Calculations on CuAu-ordered Ga0.5Al0.5N with WC yield a volume of 11.0 Å³ per atom. Calculations on hexagonal LiAuC2 (lithium gold carbide) in No. 187 with DFT (LDA) yield a volume of 15.0 Å³ per atom.